Formula, Case, Method, Remark, Result
Mn substituting for Co at the coincidence interface of B20 CoSi(001) with O-terminated α-quartz SiO2(0001), "substituting for Co 3.0 Å from the interface plane, one solute atom per 1.54 nm², matched at 8:7 surface cells, rotated by 0°, SiO2 strained by 2.9% and 1.8%", r2SCAN meta-GGA, "not checked against measurements; an idealized interface, with no sites tried inside the SiO2; the partner has distorted; r2SCAN probably overstates its magnetism; the host has moments that may be an artifact; the interface was relaxed in a higher electronic state", impurity segregation energy with respect to a substitutional lattice site in bulk CoSi (negative if bound) -0.44 eV
"Cu substituted at Si sites of the B20 CoSi(001)/WC-type TaN(0001) coincidence interface, Ta-terminated on the TaN side", "one solute atom per 1.54 nm², matched at 8:21 surface cells, rotated by 0°, TaN strained by -0.5% and -1.5%", DFT (PBEsol), "not checked against measurements; an idealized interface, with no sites tried inside the TaN; the interface was relaxed in a higher electronic state", energy of the solute at its most stable segregation site minus that on a substitutional site in bulk CoSi -0.83 eV
Si substituting for Co at the coincidence interface of B20 CoSi(001) with two sheets of graphene, "one antisite atom per 0.77 nm², matched at 4:15 surface cells, rotated by 15°, graphene strained by 0.8% and -3%", rev-vdW-DF2, "not checked against measurements; an idealized interface, with no sites tried inside the graphene; the interface was relaxed in a higher electronic state", energy of the solute at its most stable segregation site minus that on a substitutional site in bulk CoSi -2.11 eV